Simulation summary

When the 119Sn nuclear gamma resonance (NGR) spectrum of CaMgPtSn in Amm2 is calculated with r²SCAN, the Sn isomer shift δ (vs. CaSnO3 or SnO2) is 1.77 mm/s, the Sn quadrupole splitting is 0.60 mm/s, the principal component of the electric field gradient at the tin site is -7.16 ×10²¹ V/m² and the quadrupole asymmetry parameter for tin is 0.19.

We ran r²SCAN on the 119Sn nuclear gamma resonance (NGR) spectrum of Ba5Sn2 in C2/c and found that its Sn isomer shift δ (vs. CaSnO3 or SnO2) is 1.95 mm/s, its Sn quadrupole splitting is -0.49 mm/s, its principal component of the electric field gradient at the tin site is 5.79 ×10²¹ V/m² and its quadrupole asymmetry parameter for tin is 0.37.

We ran r2SCAN+rVV10 on the 119Sn nuclear gamma resonance (NGR) spectrum of Bi2Pt2Sn in P21/m and found that its Sn isomer shift δ (vs. CaSnO3 or SnO2) is 1.99 mm/s, its Sn quadrupole splitting is -1.24 mm/s, its principal component of the electric field gradient at the tin site is 14.8 ×10²¹ V/m² and its quadrupole asymmetry parameter for tin is 0.16.

We ran r²SCAN on the 119Sn Mössbauer spectrum of Ti6SnBi in Amm2 and found that its Sn isomer shift δ (vs. CaSnO3 or SnO2) is 1.50 mm/s, its Sn quadrupole splitting is -0.28 mm/s, its principal component of the electric field gradient at the tin site is 3.18 ×10²¹ V/m² and its quadrupole asymmetry parameter for tin is 0.65.

When the 119Sn nuclear gamma resonance (NGR) spectrum of Rh2S3Sn in P-3m1 is calculated with r²SCAN, the Sn isomer shift δ (vs. CaSnO3 or SnO2) is 2.56 mm/s, the Sn quadrupole splitting is 0.80 mm/s, the principal component of the electric field gradient at the tin site is -9.62 ×10²¹ V/m² and the quadrupole asymmetry parameter for tin is 0.00.

We ran r²SCAN on the 119Sn nuclear gamma resonance (NGR) spectrum of ordered Sn0.5Si0.5PO4 in C2/m and found that its Sn isomer shift δ (vs. CaSnO3 or SnO2) is 4.68 mm/s, its Sn quadrupole splitting is 0.62 mm/s, its principal component of the electric field gradient at the tin site is -7.36 ×10²¹ V/m² and its quadrupole asymmetry parameter for tin is 0.28.

We ran r2SCAN+rVV10 on the 119Sn nuclear gamma resonance (NGR) spectrum of BiCl6NaSn in P-31c and found that its Sn isomer shift δ (vs. CaSnO3 or SnO2) is 4.34 mm/s, its Sn quadrupole splitting is -0.07 mm/s, its principal component of the electric field gradient at the tin site is 0.84 ×10²¹ V/m² and its quadrupole asymmetry parameter for tin is 0.00.

We ran r2SCAN+rVV10 on the 119Sn nuclear gamma resonance (NGR) spectrum of Bi6Ca2Sn in C2/m and found that its Sn isomer shift δ (vs. CaSnO3 or SnO2) is 2.67 mm/s, its Sn quadrupole splitting is -1.45 mm/s, its principal component of the electric field gradient at the tin site is 15.4 ×10²¹ V/m² and its quadrupole asymmetry parameter for tin is 0.95.